Computed values

monoclinic ordered SnTe₀.₂₅Se₀.₇₅ (Pm) | vdW-DF-cx | theoretical band-gap energy 0.4 eV
orthorhombic Cu1 Mg1 P1 (Pnma) | r2SCAN | magnetization M 0.0 Bohr magnetons per atom